Simulation summary

gamagarite (Ba2FeV2O8(OH)) | r2SCAN+U and HSE06 (remark: has imaginary modes) | ε∞ 3.71 | refractive index n 1.92 | birefringence magnitude 0.084 | normal-incidence reflectance below the band gap 0.100 | αe 23.3 Å³ per formula unit | ωLO,max 3356 cm⁻¹
Mg2 S3 Zn1 in Cc, no. 9, for T = 600 K | r2SCAN | cutoff frequency for 50% of the phonon heat transport 52 cm⁻¹ | cutoff frequency for 90% of the phonon heat transport 138 cm⁻¹